crystal & system & functional & remark & result \\
\hline
amorphous Al$_2$O$_3$ with 7.2×10¹⁴ OH/cm² & HfCl4 adsorbed on a full inhibitor layer of bis(dimethylamino)dimethylsilane (bound by SiMe2(NMe2)2 + H* → SiC4H12N* + C2H7N; 1.8 per nm²), 1.11 nm² periodic slab model & r2SCAN+rVV10 & one patch of a glass that a learned potential made; the slab has a lower form & shortest adsorbate–surface Cl–Al distance (Cl of the adsorbate, Al of the surface) 2.84 Å; shortest adsorbate–surface Hf–O distance (Hf of the adsorbate, O of the surface) 2.11 Å; elevation of the precursor's Hf above the highest non-hydrogen atom of the undisturbed layer -1.3 Å; net charge of the adsorbed molecule by Bader charge analysis -0.14 e \\
NiAl (110), bare & MoCl5 adsorbed on a full inhibitor layer of aniline (bound by aniline → C6H6N* + ½ H2; 4.3 per nm²), less one molecule per cell,, 0.92 nm² periodic slab model & r2SCAN+rVV10 & the inhibitors move aside, over an unknown barrier & shortest adsorbate–surface Cl–Al distance (Cl of the adsorbate, Al of the surface) 2.31 Å; elevation of the precursor's Mo above the highest non-hydrogen atom of the undisturbed layer -3.1 Å; net charge of the adsorbed molecule by Bader charge analysis -1.86 e \\